- SnMg3 (space group Pm-3m): PBEsol minimum optical phonon frequency ω_min at the Γ point (imaginary modes negative) 127.0 cm-1